{"formula": "amorphous In-Ga-Zn oxide (In:Ga:Zn = 5:1:6)", "case": "H atom (of a hydroxyl; nearest O at 0.968 and 2.79 Å; its O has Zn at 2.09 Å (which has 4 O), In at 2.32 Å (6 O), In at 2.39 Å (5 O)) at interstitial H (charge +1; as a hydroxyl; nearest metals Zn at 2.6 Å, In at 2.7 Å, In at 2.7 Å, In at 2.9 Å and Zn at 2.9 Å)", "xc": "LAK on r2SCAN geometries", "remark": "such values missed their lab check, which had only other elements; a learned potential made the glass", "²H C_Q [MHz]": 0.305, "electric field gradient asymmetry parameter": 0.03}
{"formula": "InGaZnO4 (amorphous, quench rate = 3 K/ps)", "case": "H atom (neighbours Zn at 1.73 Å (which has 3 O), Ga at 1.78 Å (4 O); nearest O at 2.46 and 2.49 Å) at interstitial H (charge -1; as H on metal; nearest metals Zn at 1.7 Å, Ga at 1.8 Å, Ga at 3.0 Å, Zn at 3.3 Å and Ga at 3.3 Å)", "xc": "DFT-r2SCAN", "remark": "such values missed their lab check, which had only other elements; a learned potential made the glass; usually not the lowest form at this charge; includes a lasting rearrangement of the glass", "²H C_Q [MHz]": 0.062, "electric field gradient asymmetry parameter": 0.22}
{"formula": "amorphous In2O3", "case": "H atom (of a hydroxyl; nearest O at 0.978 and 2.04 Å; its O has In at 2.16 Å (which has 5 O), In at 2.43 Å (6 O), In at 2.44 Å (6 O)) at interstitial H (charge -1; as a hydroxyl; nearest metals In at 2.7 Å, In at 2.7 Å, In at 2.8 Å, In at 3.0 Å and In at 3.1 Å)", "xc": "DFT-r2SCAN", "remark": "such values missed their lab check, which had only other elements; a learned potential made the glass; it may ionize in a larger cell; metals trap two of the electrons, and in HSE06 such forms are almost never as stable as charge +1", "²H C_Q [MHz]": 0.256, "electric field gradient asymmetry parameter": 0.05}
{"formula": "amorphous In-Ga-Zn oxide (In:Ga:Zn = 1:2:1)", "case": "H atom (neighbours Ga at 1.67 Å (which has 4 O), Zn at 1.74 Å (4 O); nearest O at 2.39 and 2.41 Å) at interstitial H (charge -1; as H on metal; nearest metals Ga at 1.7 Å, Zn at 1.7 Å, Ga at 2.5 Å, Zn at 2.7 Å and Ga at 3.0 Å)", "xc": "LAK on r2SCAN geometries", "remark": "such values missed their lab check, which had only other elements; a learned potential made the glass; usually not the lowest form at this charge; includes a lasting rearrangement of the glass", "²H C_Q [MHz]": 0.053, "electric field gradient asymmetry parameter": 0.57}
{"formula": "a-InGaZnO (In:Ga:Zn = 1:3:2)", "case": "H atom (neighbours Zn at 1.65 Å (which has 3 O), Zn at 1.69 Å (3 O); nearest O at 2.53 and 2.63 Å) at interstitial H (charge -1; as H on metal; nearest metals Zn at 1.7 Å, Zn at 1.7 Å, Zn at 2.4 Å, Zn at 3.1 Å and In at 3.1 Å)", "xc": "LAK on r2SCAN geometries", "remark": "such values missed their lab check, which had only other elements; a learned potential made the glass; usually not the lowest form at this charge", "²H C_Q [MHz]": 0.086, "electric field gradient asymmetry parameter": 0.11}
{"formula": "amorphous ternary oxide containing gallium and zinc in a mole ratio of 5 to 1", "case": "H atom (neighbours Ga at 1.55 Å (which has 4 O), Ga at 1.86 Å (3 O); nearest O at 2.42 and 2.55 Å) at an O vacancy holding one H (charge -1; as H on metal; the missing O was bonded to 3 Ga; nearest metals Ga at 1.6 Å, Ga at 1.8 Å, Ga at 2.1 Å, Ga at 3.4 Å and Ga at 3.4 Å)", "xc": "DFT-r2SCAN", "remark": "such values missed their lab check, which had only other elements; a learned potential made the glass; metals trap two of the electrons, and in HSE06 such forms are almost never as stable as charge +1", "²H C_Q [MHz]": 0.106, "electric field gradient asymmetry parameter": 0.02}
{"formula": "amorphous Ga-Zn oxide (Ga:Zn = 1:2)", "case": "H atom (neighbours Zn at 1.64 Å (which has 4 O), Zn at 1.79 Å (4 O); nearest O at 2.46 and 2.68 Å) at interstitial H (charge -1; as H on metal; nearest metals Zn at 1.6 Å, Zn at 1.8 Å, Ga at 2.8 Å, Ga at 2.9 Å and Ga at 3.1 Å)", "xc": "LAK on r2SCAN geometries", "remark": "such values missed their lab check, which had only other elements; a learned potential made the glass; usually not the lowest form at this charge", "²H C_Q [MHz]": 0.062, "electric field gradient asymmetry parameter": 0.33}
{"formula": "amorphous ternary oxide containing indium and zinc in a mole ratio of 1 to 1", "case": "H atom (neighbours In at 1.81 Å (which has 4 O); nearest O at 2.62 and 2.73 Å) at interstitial H (charge -1; as H on metal; nearest metals In at 1.8 Å, Zn at 2.3 Å, Zn at 2.6 Å, Zn at 2.7 Å and In at 3.2 Å)", "xc": "LAK on r2SCAN geometries", "remark": "such values missed their lab check, which had only other elements; a learned potential made the glass; usually not the lowest form at this charge", "²H C_Q [MHz]": 0.047, "electric field gradient asymmetry parameter": 0.12}
{"formula": "amorphous In-Ga-Zn oxide (In:Ga:Zn = 1:1:4)", "case": "H atom (neighbours Zn at 1.68 Å (which has 3 O), Zn at 1.72 Å (3 O); nearest O at 2.83 and 2.93 Å) at an O vacancy holding one H (charge -1; as H on metal; the missing O was bonded to 1 In and 2 Zn; nearest metals Zn at 1.9 Å, Zn at 1.9 Å, In at 2.5 Å, Zn at 3.0 Å and Ga at 3.1 Å)", "xc": "DFT-r2SCAN", "remark": "such values missed their lab check, which had only other elements; a learned potential made the glass; metals trap two of the electrons, and in HSE06 such forms are almost never as stable as charge +1; includes a lasting rearrangement of the glass", "²H C_Q [MHz]": 0.048, "electric field gradient asymmetry parameter": 0.73}
{"formula": "a-InGaZnO (In:Ga:Zn = 2:1:1)", "case": "H atom (of a hydroxyl; nearest O at 0.968 and 2.67 Å; its O has In at 2.13 Å (which has 4 O), In at 2.39 Å (6 O), In at 2.57 Å (6 O)) at interstitial H (charge +1; as a hydroxyl; nearest metals In at 2.6 Å, In at 2.8 Å, In at 2.8 Å, In at 3.0 Å and Ga at 3.1 Å)", "xc": "HSE06 on r2SCAN geometries", "remark": "such values missed their lab check, which had only other elements; a learned potential made the glass", "²H C_Q [MHz]": 0.299, "electric field gradient asymmetry parameter": 0.06}
{"formula": "amorphous In-Ga-Zn oxide (In:Ga:Zn = 3:1:1)", "case": "H atom (of a hydroxyl; nearest O at 0.968 and 2.37 Å; its O has In at 2.14 Å (which has 6 O), In at 2.17 Å (6 O)) at interstitial H (charge -1; as a hydroxyl; nearest metals In at 2.7 Å, In at 2.8 Å, In at 2.9 Å, Ga at 2.9 Å and Zn at 3.1 Å)", "xc": "LAK on r2SCAN geometries", "remark": "such values missed their lab check, which had only other elements; a learned potential made the glass; it may ionize in a larger cell; metals trap two of the electrons, and in HSE06 such forms are almost never as stable as charge +1; includes a lasting rearrangement of the glass", "²H C_Q [MHz]": 0.294, "electric field gradient asymmetry parameter": 0.04}
{"formula": "amorphous ternary oxide containing indium and zinc in a mole ratio of 1 to 3", "case": "H atom (of a hydroxyl; nearest O at 1.030 and 1.49 Å; its O has Zn at 1.95 Å (which has 4 O), Zn at 1.98 Å (4 O), In at 2.28 Å (4 O)) at interstitial H (charge -1; as a hydroxyl; nearest metals Zn at 2.3 Å, Zn at 2.3 Å, Zn at 2.4 Å, Zn at 2.5 Å and Zn at 2.7 Å)", "xc": "HSE06 on r2SCAN geometries", "remark": "such values missed their lab check, which had only other elements; a learned potential made the glass; it may ionize in a larger cell; metals trap two of the electrons, and in HSE06 such forms are almost never as stable as charge +1; includes a lasting rearrangement of the glass", "²H C_Q [MHz]": 0.132, "electric field gradient asymmetry parameter": 0.10}
{"formula": "a-InGaZnO (In:Ga:Zn = 3:1:2)", "case": "H atom (neighbours In at 1.79 Å (which has 5 O); nearest O at 2.85 and 2.90 Å) at an O vacancy holding one H (charge +1; as H on metal; the missing O was bonded to 3 In; nearest metals In at 2.0 Å, In at 2.3 Å, In at 2.5 Å, Zn at 3.6 Å and In at 3.7 Å)", "xc": "HSE06 on r2SCAN geometries", "remark": "such values missed their lab check, which had only other elements; a learned potential made the glass", "²H C_Q [MHz]": 0.053, "electric field gradient asymmetry parameter": 0.08}
{"formula": "a-InGaZnO (In:Ga:Zn = 5:1:3)", "case": "H atom (neighbours In at 1.78 Å (which has 6 O), In at 2.06 Å (5 O); nearest O at 2.39 and 2.47 Å) at interstitial H (charge -1; as H on metal; nearest metals In at 1.8 Å, In at 2.1 Å, Zn at 2.3 Å, In at 3.2 Å and In at 3.3 Å)", "xc": "HSE06 on r2SCAN geometries", "remark": "such values missed their lab check, which had only other elements; a learned potential made the glass; usually not the lowest form at this charge; includes a lasting rearrangement of the glass", "²H C_Q [MHz]": 0.072, "electric field gradient asymmetry parameter": 0.19}
{"formula": "amorphous In-Ga-Zn oxide (In:Ga:Zn = 1:1:2)", "case": "H atom (of a hydroxyl; nearest O at 0.986 and 1.91 Å; its O has Ga at 2.07 Å (which has 5 O), In at 2.21 Å (6 O), In at 2.46 Å (5 O)) at interstitial H (charge -1; as a hydroxyl; nearest metals Ga at 2.5 Å, In at 2.7 Å, Ga at 2.8 Å, In at 3.0 Å and Zn at 3.1 Å)", "xc": "LAK on r2SCAN geometries", "remark": "such values missed their lab check, which had only other elements; a learned potential made the glass; the structure isn't a minimum in HSE06; metals trap two of the electrons, and in HSE06 such forms are almost never as stable as charge +1; includes a lasting rearrangement of the glass", "²H C_Q [MHz]": 0.235, "electric field gradient asymmetry parameter": 0.04}
{"formula": "a-InGaZnO (In:Ga:Zn = 2:2:1)", "case": "H atom (of a hydroxyl; nearest O at 0.983 and 1.81 Å; its O has Zn at 1.98 Å (which has 4 O), In at 2.16 Å (5 O)) at interstitial H (charge -1; as a hydroxyl; nearest metals In at 2.5 Å, Zn at 2.5 Å, In at 2.9 Å, Zn at 3.0 Å and In at 3.2 Å)", "xc": "DFT-r2SCAN", "remark": "such values missed their lab check, which had only other elements; a learned potential made the glass; metals trap two of the electrons, and in HSE06 such forms are almost never as stable as charge +1; includes a lasting rearrangement of the glass", "²H C_Q [MHz]": 0.243, "electric field gradient asymmetry parameter": 0.06}
{"formula": "amorphous ternary oxide containing gallium and zinc in a mole ratio of 2 to 1", "case": "H atom (neighbours Ga at 1.60 Å (which has 3 O), Zn at 1.80 Å (3 O); nearest O at 2.75 and 2.75 Å) at interstitial H (charge -1; as H on metal; nearest metals Ga at 1.6 Å, Zn at 1.8 Å, Ga at 2.9 Å, Ga at 3.2 Å and Zn at 3.2 Å)", "xc": "DFT-r2SCAN", "remark": "such values missed their lab check, which had only other elements; a learned potential made the glass; usually not the lowest form at this charge; includes a lasting rearrangement of the glass", "²H C_Q [MHz]": 0.064, "electric field gradient asymmetry parameter": 0.49}
{"formula": "a-Ga2O3", "case": "H atom (neighbours Ga at 1.60 Å (which has 4 O), Ga at 1.81 Å (3 O); nearest O at 2.38 and 2.58 Å; H at 2.22 Å) at an O vacancy holding two H (charge 0; as two H on metals; the missing O was bonded to 3 Ga; nearest metals Ga at 1.6 Å, Ga at 1.8 Å, Ga at 2.7 Å, Ga at 2.8 Å and Ga at 3.4 Å)", "xc": "LAK on r2SCAN geometries", "remark": "such values missed their lab check, which had only other elements; a learned potential made the glass", "²H C_Q [MHz]": 0.092, "electric field gradient asymmetry parameter": 0.13}
{"formula": "amorphous ternary oxide containing indium and gallium in a mole ratio of 2 to 1", "case": "H atom (of a hydroxyl; nearest O at 1.006 and 1.70 Å; its O has Ga at 1.97 Å (which has 4 O), In at 2.32 Å (4 O), In at 2.41 Å (6 O)) at interstitial H (charge -1; as a hydroxyl; nearest metals Ga at 2.4 Å, In at 2.4 Å, Ga at 2.4 Å, In at 2.7 Å and Ga at 2.7 Å)", "xc": "HSE06 on r2SCAN geometries", "remark": "such values missed their lab check, which had only other elements; a learned potential made the glass; the structure isn't a minimum in HSE06; metals trap two of the electrons, and in HSE06 such forms are almost never as stable as charge +1", "²H C_Q [MHz]": 0.181, "electric field gradient asymmetry parameter": 0.07}
{"formula": "amorphous ternary oxide containing indium and gallium in a mole ratio of 3 to 1", "case": "H atom (of a hydroxyl; nearest O at 0.966 and 2.40 Å; its O has Ga at 2.03 Å (which has 6 O), In at 2.29 Å (6 O), In at 2.32 Å (4 O)) at interstitial H (charge -1; as a hydroxyl; nearest metals In at 2.6 Å, Ga at 2.6 Å, In at 2.8 Å, In at 2.8 Å and In at 3.1 Å)", "xc": "LAK on r2SCAN geometries", "remark": "such values missed their lab check, which had only other elements; a learned potential made the glass; it may ionize in a larger cell; metals trap two of the electrons, and in HSE06 such forms are almost never as stable as charge +1; includes a lasting rearrangement of the glass", "²H C_Q [MHz]": 0.301, "electric field gradient asymmetry parameter": 0.01}
{"formula": "amorphous ternary oxide containing indium and zinc in a mole ratio of 2 to 1", "case": "H atom (of a hydroxyl; nearest O at 0.984 and 1.73 Å; its O has Zn at 1.96 Å (which has 4 O), In at 2.30 Å (5 O), In at 2.49 Å (7 O)) at interstitial H (charge -1; as a hydroxyl; nearest metals In at 2.3 Å, Zn at 2.3 Å, In at 2.4 Å, In at 2.5 Å and In at 2.9 Å)", "xc": "HSE06 on r2SCAN geometries", "remark": "such values missed their lab check, which had only other elements; a learned potential made the glass; it may ionize in a larger cell; metals trap two of the electrons, and in HSE06 such forms are almost never as stable as charge +1; includes a lasting rearrangement of the glass", "²H C_Q [MHz]": 0.231, "electric field gradient asymmetry parameter": 0.05}
{"formula": "a-InGaZnO (In:Ga:Zn = 4:2:3)", "case": "H atom (neighbours In at 1.82 Å (which has 5 O), In at 2.03 Å (5 O), Ga at 2.15 Å (4 O); nearest O at 2.24 and 2.32 Å) at interstitial H (charge -1; as H on metal; nearest metals In at 1.8 Å, In at 2.0 Å, Ga at 2.1 Å, In at 2.6 Å and In at 3.5 Å)", "xc": "LAK on r2SCAN geometries", "remark": "such values missed their lab check, which had only other elements; a learned potential made the glass; usually not the lowest form at this charge", "²H C_Q [MHz]": 0.044, "electric field gradient asymmetry parameter": 0.64}
{"formula": "amorphous ternary oxide containing indium and zinc in a mole ratio of 1 to 5", "case": "H atom (neighbours Zn at 1.66 Å (which has 3 O), Zn at 1.81 Å (3 O); nearest O at 2.73 and 2.86 Å) at an O vacancy holding one H (charge +1; as H on metal; the missing O was bonded to 4 Zn; nearest metals Zn at 2.0 Å, Zn at 2.1 Å, Zn at 2.2 Å, Zn at 2.6 Å and Zn at 3.6 Å)", "xc": "LAK on r2SCAN geometries", "remark": "such values missed their lab check, which had only other elements; a learned potential made the glass; includes a lasting rearrangement of the glass", "²H C_Q [MHz]": 0.057, "electric field gradient asymmetry parameter": 0.43}
{"formula": "a-InGaZnO (In:Ga:Zn = 10:1:1)", "case": "H atom (neighbours In at 1.82 Å (which has 4 O), In at 1.98 Å (4 O); nearest O at 2.58 and 2.65 Å) at an O vacancy holding one H (charge -1; as H on metal; the missing O was bonded to 3 In; nearest metals In at 2.1 Å, In at 2.2 Å, In at 2.3 Å, In at 2.6 Å and In at 3.6 Å)", "xc": "LAK on r2SCAN geometries", "remark": "such values missed their lab check, which had only other elements; a learned potential made the glass; it may ionize in a larger cell; metals trap two of the electrons, and in HSE06 such forms are almost never as stable as charge +1", "²H C_Q [MHz]": 0.050, "electric field gradient asymmetry parameter": 0.56}